## orthorhombic LaTiSi2 in Pmc21, orthorhombic, Nb-for-Ti substitution, 25% Nb doping
RPBE results
density of states within about 0.4 eV of the Fermi level: 0.747 states/eV per atom

## anatase IrO2 in I41/amd, tetragonal, neutral interstitial H, 30 atoms/cell
r²SCAN+D3(BJ)-ATM results
density of states within about 0.4 eV of the Fermi level: 0.468 states/eV per atom

## tetragonal InTe in I4/mmm, tetragonal, P-for-Te substitution, +1% equibiaxial strain parallel to (001), P doping level 25%
GGA-PBE results
density of states within about 0.4 eV of the Fermi level: 0.367 states/eV per atom

## hexagonal TaNbSe2Te2 in P-6m2, hexagonal
r²SCAN+rVV10 results
remark: doubtful
density of states within about 0.4 eV of the Fermi level: 0.724 states/eV per atom